DFT results

1. Zr6AuZn5 (space group #71): DFT-r2SCAN states at the Fermi level 0.64 per eV per atom